C-type yttria, Sc-on-Y substitution (Sc_Y), on the Y site with 6 O neighbours at a mean 2.28 Å, net spin 0 μB at charge 0 and 1 μB at charge -1 by HISS (remark: from an extrapolated curve; such barriers missed their lab check, and real ones can be far lower) => classical capture barrier from the configuration-coordinate curves (electron capture at charge 0) 0.22 eV, Marcus capture barrier (electron capture at charge 0) 0.22 eV
wurtzite AlN (P63mc), C on N's site next to C on N's site, charge +3, spin 1/2, about Cs symmetry, nucleus: Al with 4 N at 1.87 to 1.91 Å, 3.8 Å from the atom with the most spin, mean of 2 alike by PBEsol on HSE06 geometries => quadrupole coupling eQVzz/h of ²⁷Al -3.00 MHz, net spin on the atom (in its Voronoi cell) 0.002 electrons
amorphous In-Ga-Zn oxide (In:Ga:Zn = 1:4:1), Ga atom (bonded to 5 O; to 4 O without the defect; 3.81 Å from the defect) at interstitial H (charge -1; as H on metal; nearest metals Ga at 1.6 Å, Zn at 1.8 Å, Ga at 2.8 Å, Ga at 2.9 Å and Ga at 3.0 Å) by DFT (r2SCAN) (remark: such values missed their lab check; a learned potential made the glass; usually not the lowest form at this charge) => quadrupole coupling C_Q of ⁷¹Ga -20.6 MHz, field-gradient asymmetry η 0.59
hafnia (Pca21, orthorhombic), Ti–H complex (Ti_Hf–H_i), in its lowest form at each charge by hybrid DFT (HSE06) (remark: not checked against measurements) => lowest principal value of the elastic dipole (positive if it expands the crystal) (charge +1, Fermi level at the valence band top) -10.5 eV, middle principal value of the elastic dipole (positive if it expands the crystal) (charge +1, Fermi level at the valence band top) -1.9 eV, highest principal value of the elastic dipole (positive if it expands the crystal) (charge +1, Fermi level at the valence band top) -1.2 eV
product complex of the gas-phase protolysis Ru(EtCp)(dmpd) + HI → Ru(dmpd)I + EtCpH, singlet; EtCpH: 1-ethylcyclopentadiene, dmpd: 2,4-dimethylpentadienyl by ωB97X-D3(BJ) => Ru-C distance (bond that the reaction breaks) 2.14 Å, Ru-C Mayer bond order (bond that the reaction breaks) 2.30, H-I distance (bond that the reaction breaks) 2.70 Å, H-I Mayer bond order (bond that the reaction breaks) 0.00, Ru-I distance (bond that the reaction forms) 2.69 Å, Ru-I Mayer bond order (bond that the reaction forms) 0.87
gas-phase ion-pair formation e⁻ + Co(CO)2(NO)(NCMe) → Co(CO)(NO)(NCMe)⁻ (rearranged) + CO⁺ + e⁻, NCMe: acetonitrile by ωB97M-V//ωB97X-D3(BJ) (remark: not checked against measurements; the double hybrid and the other functionals disagree; spin-contaminated) => thermochemical threshold energy at 0 K 14.28 eV
β-Ga2O3 (C2/m) containing Nb_Ga defects at 6.3×10²⁰ cm⁻³ (1.67% of all Ga sites), periodic array of neutral dopants, site beside 6 O, at the undoped r2SCAN lattice, site symmetry m, no spin-orbit coupling by TASK on r2SCAN geometries (remark: the same calculation in HSE06 missed its lab check; dopant states pin the Fermi level, so the carrier count is an estimate) => theoretical change in the band gap on doping (between the host-like band edges) 0.054 eV
clean InP(110) surface after uptake of 12.2 Br atoms/nm², reaction HBr(g) → Br(surface) + 1/2 H2(g), 1.47 nm² cell by RPBE//r2SCAN+rVV10 (remark: r2SCAN+rVV10 missed its lab check on metals; a rebuilt layer, which a real surface needn't reach) => mean reaction energy (from zero up to this coverage) -0.48 eV
reactant complex of the gas-phase reaction HfCp2Cl2 + cyclo[OSiH2OSiH2] → Hf(OSiH2OSiH2(cyclo[CHCHCHCHCH]))CpCl2, singlet; second reactant: a molecular model of a siloxane ring of two Si; surface modeled: silica by PBE0-D3(BJ)//ωB97X-D3(BJ) (remark: not checked against measurements) => enthalpy at 298 K relative to the separated reactants -50.0 kJ/mol
beta-Ga2O3 (C2/m), Li on Ga's site next to a vacancy of O, on the O site with 3 Ga neighbours at a mean 1.91 Å and the Ga site with 6 O neighbours at a mean 2.00 Å, net spin 1 μB at charge -1 and 0 μB at charge -2, in a metastable form at charge -2 by HISS + one-dimensional multiphonon theory with HSE06 coupling (remark: one charge is never the lowest (negative U); one vibration describes it poorly; the host also self-traps holes; other routes probably dominate; such values missed their lab check badly, and real capture can be far faster) => direct multiphonon capture cross-section at 300 K (hole capture at charge -2) 2.3e-22 cm²
zinc(II) oxide, Cu-on-Zn substitution (Cu_Zn), net spin 2 μB at charge +1 and 1 μB at charge 0 by HISS (remark: such values missed their lab check) => vertical emission energy if radiative (electron capture at charge +1) 2.32 eV, vertical photoionization energy (hole release from charge +1) 1.15 eV
N2O adsorbed on the bare (100) facet of Cu, coverage 0.99 per nm², intact by r2SCAN+rVV10 (remark: at best metastable, as a reacted form is lower in r2SCAN+rVV10) => net Bader charge on the adsorbate -1.14 e, work function change on adsorption 0.45 eV